Simulation summary

hybrid DFT (HSE06) run on monoclinic RbPu2SbS8 (space group Cm) finished: calculated direct band gap = 1.42 eV
GW (G₀W₀@r2SCAN) run on rhombohedral Ba3In4O9 (space group R32) finished: calculated direct band gap = 3.43 eV, quasiparticle residue at the top of the valence band = 0.76, quasi-particle pole strength at the conduction band bottom = 0.83, calculated electronic band gap Eg with SOC included = 3.41 eV, calculated spin-orbit-corrected direct band-gap energy = 3.42 eV
hybrid DFT (HSE06) run on tetragonal Na4PoSe (space group P4/mmm) finished: calculated direct band gap = 2.17 eV, calculated electronic band gap Eg with SOC included = 1.51 eV, calculated spin-orbit-corrected direct band-gap energy = 1.51 eV
hybrid DFT (HSE06) run on monoclinic BaInNbO5 (space group C2/c) finished: calculated direct band gap = 4.07 eV, calculated electronic band gap Eg with SOC included = 4.07 eV
hybrid DFT (HSE06) run on monoclinic Cu2TiSe3 (space group C2/m) finished: calculated direct band gap = 1.02 eV, calculated electronic band gap Eg with SOC included = 0.82 eV
hybrid DFT (HSE06) run on MnGe2O6 (space group P42/mnm) finished: calculated direct band gap = 2.79 eV
hybrid DFT (HSE06) run on rhombohedral RbK2AsCl6 (space group R3) finished: calculated direct band gap = 4.59 eV, calculated electronic band gap Eg with SOC included = 4.48 eV
DFT (r2SCAN) run on orthorhombic KCuTeS3 (space group Cmcm) finished: calculated direct band gap = 0.16 eV, calculated electronic band gap Eg with SOC included = 0.06 eV